First-principles data

- the reaction H2* + Cl* → HCl* + H* on Ru(0001): harmonic transition-state theory on r2SCAN+rVV10//rev-vdW-DF2 (remark: the same calculation in rev-vdW-DF2 missed its lab check on barriers; probably too high; only an estimate, as no saddle converged) log10 of the forward rate coefficient in s⁻¹ per surface site at 200 °C, for unit coverages of the reactants -2.9, log10 of the forward rate coefficient in s⁻¹ per surface site at 300 °C, for unit coverages of the reactants 0.2, log10 of the forward rate coefficient in s⁻¹ per surface site at 400 °C, for unit coverages of the reactants 2.3, log10 of the backward rate constant in site⁻¹ s⁻¹ at 300 °C and unit coverages 11.7